the reaction Ir(CH2CHCH2)(CO)* → Ir(CH2CHCH2)* + CO* on Si-terminated IrSi(011) (axes b < a < c) was studied in rev-vdW-DF2 (remark: the barrier may be too low, as DFT didn't follow the whole path), where its d_TS(Ir-C), breaking bond equals 2.78 Å, its absolute value of the transition-state imaginary frequency, frozen slab equals 49 1/cm, its q_ads(TS), net Bader charge equals -0.60 e and its ΔZPE‡ (forward) equals -0.02 eV.

Within rev-vdW-DF2, the reaction Ir(MeCp)(chd)* → Ir(MeCp)* + chd* on Ir(211) (chd: 1,3-cyclohexadiene) (remark: DFT didn't follow the whole path; an earlier saddle may be higher) is found to have a d_TS(Ir-C), breaking bond of 2.98 Å, an absolute value of the transition-state imaginary frequency, frozen slab of 75 1/cm, a q_ads(TS), net Bader charge of -0.26 e and a ΔZPE‡ (forward) of -0.02 eV.

Within rev-vdW-DF2, the surface reaction Ir(cyclo[CCHCHCHCH])(CO)₂(ads) → Ir(CO)₂(ads) + cyclo[CCHCHCHCH](ads) on IrAl(110) with Al/Ir termination is found to have a d_TS(Ir-C), breaking bond of 2.75 Å, an absolute value of the transition-state imaginary frequency, frozen slab of 190 1/cm, a q_ads(TS), net Bader charge of -1.37 e and a ΔZPE‡ (forward) of -0.04 eV.